When InSe on Mo0.5W0.5S2 is calculated with r2SCAN+rVV10 with HSE06 band edges, the electron barrier from the lower sheet into the upper is -0.031 eV.
When the a-Hf$_{0.6}$La$_{0.4}$O$_{1.54}$N$_{0.17}$–GaAs interface is calculated with r2SCAN with hybrid band edges (remark: a learned potential made the glass; this method failed its lab check), the electron barrier is 1.958 eV and the hole barrier is 1.652 eV.